Computed values

- Fe-Pt compound FePt<sub>2</sub> (P-62m): DFT (r2SCAN) lattice parameter a 7.392 Å, c-axis lattice parameter 2.748 Å, ρ<sub>calc</sub> 17.09 g/cc, average nearest-neighbor distance 2.633 Å, separation of the closest pair of atoms 2.589 Å
- Ba2Ag (Pnma): DFT (r2SCAN) lattice parameter a 6.967 Å, unit-cell parameter b 4.898 Å, c-axis lattice parameter 16.64 Å, ρ<sub>calc</sub> 4.475 g/cc, average nearest-neighbor distance 3.298 Å, separation of the closest pair of atoms 2.979 Å
- CaPbSn<sub>2</sub>O<sub>6</sub> (calcium lead tin oxide) (Amm2), Sc<sub>Ca</sub> defect, 25% Sc doping: DFT (r2SCAN) lattice parameter a 3.806 Å, unit-cell parameter b 7.774 Å, c-axis lattice parameter 9.612 Å, average bond length at the dopant site (8 nearest neighbors) 2.338 Å, relative variation of the volume per atom 0.433 %
- Ca<sub>6</sub>Sn<sub>2</sub>O (calcium tin oxide) (Fm-3m): DFT (r2SCAN) lattice parameter a 9.831 Å
- Ba-Sr-Mg-Bi compound BaSrMg<sub>2</sub>Bi<sub>4</sub> (I4mm): DFT (r2SCAN) lattice parameter a 4.676 Å, c-axis lattice parameter 24.52 Å
- rock-salt columbium carbide (Fm-3m), S<sub>C</sub> defect, 1-in-27 replacement: DFT (r2SCAN) lattice parameter a 4.508 Å, average bond length at the dopant site (6 nearest neighbors) 2.461 Å, relative variation of the volume per atom 1.718 %
- Cs<sub>4</sub>HClBr<sub>2</sub> (P2/m): DFT (r2SCAN) lattice parameter a 8.625 Å, unit-cell parameter b 4.981 Å, c-axis lattice parameter 8.649 Å
- Zr<sub>2</sub>NiSi<sub>3</sub> (zirconium nickel silicide) (Fmmm), Ti<sub>Zr</sub> defect (next to 2 Ni and 10 Si), 1-in-8 replacement: DFT (r2SCAN) lattice parameter a 7.342 Å, unit-cell parameter b 7.688 Å, c-axis lattice parameter 13.32 Å, average bond length at the dopant site (12 nearest neighbors) 2.879 Å, relative variation of the volume per atom -1.095 %
- Au<sub>3</sub>In<sub>3</sub>Sb (gold indium antimonide) (R-3), Sn<sub>In</sub> defect, 1-in-12 replacement: DFT (PBEsol) lattice parameter a 8.266 Å, c-axis lattice parameter 17.05 Å, average bond length at the dopant site (5 nearest neighbors) 2.879 Å, relative variation of the volume per atom 0.225 %
- double perovskite Ba2CdWO6, Hg substitutional on Cd, 1 out of 4: DFT (r2SCAN) lattice parameter a 8.388 Å, average bond length at the dopant site (6 nearest neighbors) 2.290 Å, relative variation of the volume per atom 0.898 %
- ordered Mg<sub>0.75</sub>Cd<sub>0.25</sub>Te (P-4m2), Bi<sub>Te</sub> defect (next to 2 Cd and 2 Mg), 1-in-16 replacement: DFT (r2SCAN) lattice parameter a 4.563 Å, c-axis lattice parameter 13.18 Å, average bond length at the dopant site (4 nearest neighbors) 2.873 Å, relative variation of the volume per atom 0.466 %
- Co<sub>2</sub>TeO<sub>3</sub>Cl<sub>2</sub>, Se<sub>O</sub> defect (site 2 of 2) in a sheet, 1-in-12 replacement: DFT (PBEsol) lattice parameter a 4.984 Å, unit-cell parameter b 6.535 Å, thickness between the outermost atoms 8.288 Å, average bond length at the dopant site (3 nearest neighbors) 2.449 Å, relative change in area per atom 3.294 %